| Formula | Space group | Functional | Result |
|---|---|---|---|
| Tl<sub>2</sub>InSbBr<sub>6</sub> | R3, rhombohedral | r2SCAN+rVV10 shifted to the HSE06 gap | refractive index at long wavelengths 2.39; electronic permittivity 5.73; refractive index at 589 nm 2.71; birefringence at long wavelengths 0.073; birefringence at 589 nm 0.088; onset of direct absorption at 1 per μm 2.46 eV |
| SrCaSeS | R3m, rhombohedral | r2SCAN+rVV10 shifted to the HSE06 gap | refractive index at long wavelengths 2.16; electronic permittivity 4.67; refractive index at 589 nm 2.25; birefringence at long wavelengths 0.003; birefringence at 589 nm 0.004; Abbe number 17 |
| Na<sub>2</sub>OsF<sub>6</sub> | P-31m, trigonal | r2SCAN shifted to the HSE06 gap | refractive index at long wavelengths 1.52; electronic permittivity 2.31; refractive index at 589 nm 1.54; birefringence at long wavelengths 0.014; birefringence at 589 nm 0.020; onset of direct absorption at 1 per μm 3.85 eV |
| C<sub>10</sub>H<sub>10</sub>N<sub>2</sub>O<sub>7</sub>S<sub>2</sub>Zn<sub>2</sub> | C2/c, monoclinic | r2SCAN+rVV10 shifted to the HSE06 gap | refractive index at long wavelengths 1.75; electronic permittivity 3.06; refractive index at 589 nm 1.80; birefringence at long wavelengths 0.204; birefringence at 589 nm 0.238; Abbe number 22 |
| Rb<sub>2</sub>BiInTe<sub>4</sub> | I-42m, tetragonal | r2SCAN+rVV10 shifted to the HSE06 gap | refractive index at long wavelengths 2.95; electronic permittivity 8.70; refractive index at 589 nm 3.09; birefringence at long wavelengths 0.501; birefringence at 589 nm 0.399; onset of direct absorption at 1 per μm 1.76 eV |
| C<sub>16</sub>H<sub>13</sub>N<sub>3</sub>O<sub>3</sub> | R3, rhombohedral | r2SCAN+rVV10 shifted to the HSE06 gap | refractive index at long wavelengths 1.79; electronic permittivity 3.19; refractive index at 589 nm 1.85; birefringence at long wavelengths 0.012; birefringence at 589 nm 0.018; Abbe number 17 |
| MgInGaS<sub>4</sub> | Imma, orthorhombic | r2SCAN shifted to the HSE06 gap | refractive index at long wavelengths 2.47; electronic permittivity 6.12; refractive index at 589 nm 2.70; birefringence at long wavelengths 0.014; birefringence at 589 nm 0.072; onset of direct absorption at 1 per μm 2.06 eV |
| Ba<sub>2</sub>Cu<sub>2</sub>HfSe<sub>5</sub> | C2/m, monoclinic | r2SCAN+rVV10 shifted to the HSE06 gap | refractive index at long wavelengths 2.84; electronic permittivity 8.07; refractive index at 589 nm 3.09; birefringence at long wavelengths 0.260; birefringence at 589 nm 0.504; onset of direct absorption at 1 per μm 1.05 eV |
| Ac2(CN2)Se2 | C2/m | r2SCAN shifted to the HSE06 gap | refractive index at long wavelengths 2.26; electronic permittivity 5.09; refractive index at 589 nm 2.35; birefringence at long wavelengths 0.292; birefringence at 589 nm 0.326; Abbe number 18 |
| PbMnPtO<sub>6</sub> | P-31c, trigonal | r2SCAN shifted to the HSE06 gap | refractive index at long wavelengths 3.15; electronic permittivity 9.90; refractive index at 589 nm 3.37; birefringence at long wavelengths 0.059; birefringence at 589 nm 0.427; onset of direct absorption at 1 per μm 1.17 eV |
| C19H16O2 | P-1 | r2SCAN+rVV10 shifted to the HSE06 gap | refractive index at long wavelengths 1.80; electronic permittivity 3.22; refractive index at 589 nm 1.85; birefringence at long wavelengths 0.232; birefringence at 589 nm 0.297; Abbe number 17 |
| Ag2CdGeCl6 | R3 | r2SCAN+rVV10 shifted to the HSE06 gap | refractive index at long wavelengths 2.06; electronic permittivity 4.23; refractive index at 589 nm 2.13; birefringence at long wavelengths 0.030; birefringence at 589 nm 0.034; Abbe number 19 |
| Ge2VI6 | C2/m | r2SCAN+U+rVV10 shifted to the HSE06 gap | refractive index at long wavelengths 2.57; electronic permittivity 6.61; refractive index at 589 nm 2.80; birefringence at long wavelengths 0.126; birefringence at 589 nm 0.188; onset of direct absorption at 1 per μm 2.78 eV |
| LiBaF<sub>4</sub> | P-1, triclinic | r2SCAN shifted to the HSE06 gap | refractive index at long wavelengths 1.63; electronic permittivity 2.65; refractive index at 589 nm 1.71; birefringence at long wavelengths 0.279; birefringence at 589 nm 0.390; Abbe number 8.5 |
| U<sub>2</sub>Cm<sub>3</sub>O<sub>10</sub> | Cm, monoclinic | r2SCAN+U shifted to the HSE06 gap | refractive index at long wavelengths 2.40; electronic permittivity 5.76; refractive index at 589 nm 2.61; birefringence at long wavelengths 0.079; birefringence at 589 nm 0.103; onset of direct absorption at 1 per μm 2.43 eV |
| γ-Ag<sub>2</sub>WO<sub>4</sub> | Fd-3m, cubic | r2SCAN shifted to the HSE06 gap | refractive index at long wavelengths 2.08; electronic permittivity 4.32; refractive index at 589 nm 2.13; Abbe number 28; onset of direct absorption at 1 per μm 4.29 eV; calculated onset above band gap 0.98 eV |
| CoCr2GeO6 | R3 | r2SCAN+U shifted to the HSE06 gap | refractive index at long wavelengths 2.14; electronic permittivity 4.57; refractive index at 589 nm 2.20; birefringence at long wavelengths 0.001; birefringence at 589 nm 0.004; Abbe number 25 |
| C<sub>20</sub>H<sub>44</sub>Li<sub>2</sub>N<sub>4</sub> | P-1, triclinic | r2SCAN+rVV10 shifted to the HSE06 gap | refractive index at long wavelengths 1.62; electronic permittivity 2.61; refractive index at 589 nm 1.64; birefringence at long wavelengths 0.026; birefringence at 589 nm 0.032; Abbe number 46 |
| Li<sub>5</sub>HF<sub>4</sub> | R-3m, rhombohedral | r2SCAN shifted to the HSE06 gap | refractive index at long wavelengths 1.47; electronic permittivity 2.17; refractive index at 589 nm 1.49; birefringence at long wavelengths 0.025; birefringence at 589 nm 0.029; Abbe number 57 |
| KAg2SnF8 | P2/m | r2SCAN shifted to the HSE06 gap | refractive index at long wavelengths 1.88; electronic permittivity 3.53; refractive index at 589 nm 1.31; birefringence at long wavelengths 0.846; birefringence at 589 nm 0.520; onset of direct absorption at 1 per μm 1.39 eV |
| LiRa<sub>2</sub>AmO<sub>6</sub> | Fm-3m, cubic | r2SCAN shifted to the HSE06 gap | refractive index at long wavelengths 2.17; electronic permittivity 4.73; refractive index at 589 nm 2.38; onset of direct absorption at 1 per μm 2.17 eV; calculated onset above band gap 0.08 eV; onset of direct absorption at 10 per μm 2.38 eV |
| AgZnCrF6 | P-31c | r2SCAN+U shifted to the HSE06 gap | refractive index at long wavelengths 1.56; electronic permittivity 2.43; refractive index at 589 nm 1.58; birefringence at long wavelengths 0.019; birefringence at 589 nm 0.019; Abbe number 48 |
| K2HgCl2F2 | Pbam | r2SCAN shifted to the HSE06 gap | refractive index at long wavelengths 1.67; electronic permittivity 2.80; refractive index at 589 nm 1.70; birefringence at long wavelengths 0.081; birefringence at 589 nm 0.092; Abbe number 33 |
| Na2Sn(PO4)2 | P-3 | r2SCAN shifted to the HSE06 gap | refractive index at long wavelengths 1.57; electronic permittivity 2.48; refractive index at 589 nm 1.59; birefringence at long wavelengths 0.016; birefringence at 589 nm 0.018; Abbe number 64 |
| TlH<sub>2</sub>I | Pmmn, orthorhombic | r2SCAN shifted to the HSE06 gap+SOC | refractive index at long wavelengths 2.26; electronic permittivity 5.10; refractive index at 589 nm 2.45; birefringence at long wavelengths 0.203; birefringence at 589 nm 0.302; Abbe number 7.6 |
| Ca<sub>2</sub>PuO<sub>4</sub> | Pbam, orthorhombic | r2SCAN shifted to the HSE06 gap | refractive index at long wavelengths 1.93; electronic permittivity 3.74; refractive index at 589 nm 1.97; birefringence at long wavelengths 0.062; birefringence at 589 nm 0.070; Abbe number 35 |
| MgZnPo<sub>2</sub> | I-42d, tetragonal | r2SCAN+rVV10 shifted to the HSE06 gap | refractive index at long wavelengths 2.84; electronic permittivity 8.04; refractive index at 589 nm 3.17; birefringence at long wavelengths 0.012; birefringence at 589 nm 0.014; onset of direct absorption at 1 per μm 1.25 eV |
| Ca<sub>4</sub>NpN<sub>4</sub> | C2/m, monoclinic | r2SCAN shifted to the HSE06 gap | refractive index at long wavelengths 2.97; electronic permittivity 8.84; refractive index at 589 nm 2.17; birefringence at long wavelengths 0.775; birefringence at 589 nm 1.028; onset of direct absorption at 1 per μm 1.19 eV |
| MgFe(SeO<sub>4</sub>)<sub>2</sub> | I-4m2, tetragonal | r2SCAN+U shifted to the HSE06 gap | refractive index at long wavelengths 1.84; electronic permittivity 3.40; refractive index at 589 nm 1.87; birefringence at long wavelengths 0.131; birefringence at 589 nm 0.138; onset of direct absorption at 1 per μm 4.83 eV |
| LiAg2SbCl6 | R3 | r2SCAN shifted to the HSE06 gap | refractive index at long wavelengths 2.04; electronic permittivity 4.18; refractive index at 589 nm 2.12; birefringence at long wavelengths 0.040; birefringence at 589 nm 0.046; Abbe number 17 |
| Rb<sub>2</sub>CuAuBr<sub>2</sub>Cl<sub>4</sub> | I4/mmm, tetragonal | r2SCAN+rVV10 shifted to the HSE06 gap | refractive index at long wavelengths 3.67; electronic permittivity 13.5; birefringence at long wavelengths 2.097; birefringence at 589 nm 1.865; onset of direct absorption at 1 per μm 0.67 eV; calculated onset above band gap 0.10 eV |
| Na<sub>6</sub>(SO<sub>4</sub>)<sub>2</sub>IF | Fm-3m, cubic | r2SCAN shifted to the HSE06 gap | refractive index at long wavelengths 1.54; electronic permittivity 2.38; refractive index at 589 nm 1.56; Abbe number 62; onset of direct absorption at 1 per μm 7.51 eV; calculated onset above band gap 0.68 eV |